Simulation summary

## OCHNCHC(O)O adsorbed on Cu(111)
rev-vdW-DF2 results
net Bader charge on the adsorbate: -1.46 e
work function change on adsorption (one adsorbate per 0.9 nm²): 0.03 eV
highest harmonic wavenumber of the adsorbate: 3038 cm-1

## reaction Rh(EtCp)(chd)* + O* → Rh(cyclo[C(CHCH3)CHCHCHCH])(chd)* + OH* on Rh(211), chd: 1,3-cyclohexadiene
harmonic transition-state theory on rev-vdW-DF2 results
remark: this method missed its lab check on barriers
log10 of the forward rate constant in s⁻¹ (200 °C, per site at unit coverages): -13.5
log10 of the forward rate constant in s⁻¹ (300 °C, per site at unit coverages): -8.8
log10 of the forward rate constant in s⁻¹ (400 °C, per site at unit coverages): -5.4
log10 of the backward rate constant in s⁻¹ (300 °C, per site at unit coverages): -21.0

## Ru adatom on pseudomorphic 2 ML Ta/Mo(110)
transition-state theory on RPBE with r2SCAN+rVV10's prefactor results
remark: not checked against measurements; the added element's arrangement is assumed
rate per path of hopping in the easiest direction (25 °C): 94 s⁻¹
rate per path of hopping in the easiest direction (100 °C): 11000 s⁻¹
rate per path of hopping in the easiest direction (250 °C): 2.5e+06 s⁻¹
rate per path of hopping in the easiest direction (400 °C): 5e+07 s⁻¹

## wurtzite ZnO co-doped with Na (4.17% of cation sites) and B (4.17% of cation sites), fully relaxed, single Zn44Na2B2O48 SQS
r2SCAN+rVV10 results
volume per cation site: 22.95 Å³
c/a ratio: 1.614
mean internal parameter u: 0.3788

## aqueous equilibrium [SiO(OH)3]⁻ + C6H5NO2 ⇌ [Si(C6H4NO2)(OH)4]⁻, ligand, in any protonation state: picolinate
PBE0-D3(BJ)/SMD//B3LYP-D4 with no outer waters results
remark: not checked against measurements, and ωB97M-V/SMD's mean absolute error on binding constants is 8.1 log units
log10 of the equilibrium constant at 25 °C: -3.0

## gas-phase reaction GaCl2Br → GaCl2 + Br
a collision-limit estimate on CCSD(T)//PBE0-D3(BJ) results
remark: not checked against measurements
log10 of an upper bound on the high-pressure rate constant in s⁻¹ (200 °C): -21.9
log10 of an upper bound on the high-pressure rate constant in s⁻¹ (300 °C): -15.2
log10 of an upper bound on the high-pressure rate constant in s⁻¹ (400 °C): -10.5

## bilayer 1T-SnSe2 with antiparallel AbC–CbA stacking order, compressed along the stacking direction at 1 GPa, stacking written bottom first, anions in caps
rev-vdW-DF2 results
remark: not checked against measurements; sensitive to the choice of valence shells
energy (enthalpy) relative to AbC AcB stacking: 178.61 meV per unit cell
interlayer spacing between the facing atomic planes: 3.616 Å

## β-gallium sesquioxide in C2/m, #12, silicon–oxygen complex (Si_Ga–O_i), q = -1, 4-fold coordinated Ga site, host Ga–O bond lengths 1.84–1.87 Å
r²SCAN results
remark: such values missed their lab check
initial-state O 1s binding-energy shift from the perfect crystal (one atom 0.8 Å from the defect's centre): -2.17 eV
initial-state O 1s binding-energy shift from the perfect crystal (one atom 1.8 Å from the defect's centre): -0.81 eV
initial-state O 1s binding-energy shift from the perfect crystal (one atom 1.9 Å from the defect's centre, the lower in value of 2 sorts there): -0.57 eV
initial-state O 1s binding-energy shift from the perfect crystal (one atom 1.9 Å from the defect's centre, the higher in value of 2 sorts there): -0.40 eV
initial-state O 1s binding-energy shift from the perfect crystal (one atom 2.6 Å from the defect's centre): -0.24 eV
initial-state O 1s binding-energy shift from the perfect crystal (one atom 2.9 Å from the defect's centre): -1.13 eV

## low-density amorphous InGaZnO4 (5.24 g/cm³), O atom (bonded to 2 In and 1 Ga at 1.85 to 2.17 Å), defect-free quenched configuration #1
r²SCAN results
remark: such values missed their lab check; a learned potential made the glass
quadrupole coupling C_Q of ¹⁷O: 3.77 MHz
field-gradient asymmetry η: 0.55

## Ga2LaNi in Cmmm, #65, r2SCAN-relaxed structure, a < c < b
r²SCAN results
ballistic conductance per area (across the (001) plane): 0.660 ×10¹⁵ S/m²
ballistic conductance per area (across the (100) plane): 0.597 ×10¹⁵ S/m²
ballistic conductance per area (across the (010) plane): 0.235 ×10¹⁵ S/m²
ballistic conductance per area (across the (110) plane): 0.584 ×10¹⁵ S/m²
ballistic conductance per area (across the (101) plane): 0.649 ×10¹⁵ S/m²
ballistic conductance per area (across the (011) plane): 0.645 ×10¹⁵ S/m²

## Al3Ni in Pnma, #62, nickel interstitial (Ni_i)
GGA-PBEsol results
remark: the same calculation in r2SCAN missed its lab check on diffusion in compounds
migration barrier (along a): 1.34 eV
activation energy of diffusion, formation plus migration (along a, stoichiometric crystal at 300 °C): 2.50 eV
migration barrier (along b): 0.78 eV
activation energy of diffusion, formation plus migration (along b, stoichiometric crystal at 300 °C): 1.94 eV
migration barrier (along c): 1.34 eV
activation energy of diffusion, formation plus migration (along c, stoichiometric crystal at 300 °C): 2.50 eV

## β-Si3N4(0001) with 6.0 NH2 and 6.0 NH per nm², reaction N-AlMe2* + NH3 + NH3 → N-AlMe(NH2)* + CH4 + NH3 (co-reactant's ligand exchange; following N-H* + AlMe3 → N-AlMe2* + CH4; the grafted Al is bonded to one N and two NH2 of the surface), 1.50 nm² cell
HSE06-D3(BJ)//r2SCAN+rVV10 results
remark: not checked against measurements
co-adsorption energy of both molecules before reaction (negative if bound): -0.76 eV
reaction energy (from the separated reactants to the separated products, at the best site found): -1.21 eV